First-principles data

* Cu2SrO3 (space group Cmmm): WC density of states within about 0.2 eV of the Fermi level 0.304 states/eV per atom
* WTaSi4 (space group Cmmm): PW91 density of states within about 0.2 eV of the Fermi level 0.234 states/eV per atom
* NiSi2 (space group Fm-3m), (111) surface, 9.4 Å film: PBE density of states within about 0.2 eV of the Fermi level 0.350 states/eV per atom
* AgAl (space group P-3m1): WC (remark: doubtful) density of states within about 0.2 eV of the Fermi level 0.321 states/eV per atom, mean Fermi velocity 7.111 10⁵ m/s